compound  space group  case  method  remark  result
beta-Si3N4  P63/m  As on Si's site, charge -2, spin 1/2, about C1 symmetry, nucleus: As with 2 N at 1.88 to 1.91 Å, part of the defect and with the most spin  HSE06  this charge is never the stable one  Voronoi spin population of the atom 0.567 electrons; local s-channel spin population (PAW-sphere projection) 0.012 electrons; atomic p spin population ρp (PAW sphere) 0.332 electrons; d-orbital spin population in the atom's PAW sphere 0.007 electrons
tetragonal (P42/nmc) ZrO2 co-doped with La on 3.12% and Y on 3.12% of the cation sites, with compensating vacancies on 1.56% of the O sites  -  0 GPa, Zr30LaYO63 quasirandom supercell, single configuration  HSE06  not checked against measurements  pseudocubic short-axis length 5.103 Å; bpc (apc ≤ bpc ≤ cpc) 5.106 Å; longest pseudocubic lattice parameter 5.212 Å
process e⁻ + Ir(N2) → Ir⁻ + N2 (DEA, gas phase)  -  -  CCSD(T)//ωB97X-D3(BJ)  not checked against measurements  reaction threshold energy from thermochemistry at 0 K -0.74 eV
wurtzite AlN  No. 186  Ge substitutional on N, charge +2, spin 3/2, about C3v symmetry, nucleus: Al with 4 N at 1.85 to 1.94 Å and 1 Al at 2.61 Å, 4.63 Å from the atom with the most spin, mean of 3 alike  HSE06  the isotropic part lacks core polarization  ²⁷Al principal hyperfine constant Aii (smallest in magnitude) 2.92 MHz; ²⁷Al principal hyperfine constant Aii (middle in magnitude) 3.09 MHz; largest-magnitude principal value of the ²⁷Al hyperfine tensor 5.30 MHz
low-cristobalite SiO2(101) carrying 4.9 single silanol (≡Si–OH) sites per nm²  -  etch step (*O)3TiF + HF(g) → (*O)2TiF2···*OH (HF adding across the Ti-O back bond; Ti in place of the reacting Si atom), 1.63 nm² slab model  HSE06-D3(BJ)//r2SCAN+rVV10  not checked against measurements  adsorption energy ΔE_ads of the unreacted species (more negative = more strongly bound) -0.35 eV; product energy minus the sum of the isolated reactant energies -0.43 eV; relative energy of the product at the best site found (separated reactants as zero) -0.82 eV
GeBr3⁺ → Br⁺ + GeBr2 in the gas phase  -  -  ωB97M-V//ωB97X-D3(BJ)  not checked against measurements  0 K dissociation energy 4.96 eV
TiN(001)/m-HfO2(010)/TiN(001) (+3.7 O/nm²)  -  Ti atom (bonded to 5 N at 2.00 to 2.12 Å and 1 O at 2.18 Å; bonded to the added O; 2.1 Å into the electrode from the electrode's outer plane) at O on N's site (4.2 Å into the electrode from the electrode's outer plane) in a stack  LAK ΔSCF on r2SCAN geometries  atoms' shifts narrowly missed their lab check; one small model of the interface  Ti 2p binding energy shift with respect to the same atom without the defect -0.03 eV
reaction Mo(CH2CHCH2)Cp(CO)* → Mo(CH2CHCH2)(Cp)* + CO* on Mo(110)  -  -  harmonic transition-state theory on RPBE//rev-vdW-DF2  -  log₁₀ of the forward rate constant kf (s⁻¹) at 200 °C 4.5; log₁₀ of the forward rate constant kf (s⁻¹) at 300 °C 5.9; log₁₀ of the forward rate constant kf (s⁻¹) at 400 °C 7.0; common logarithm of the rate constant of the back reaction in s⁻¹ per site, at 300 °C and unit coverages 6.6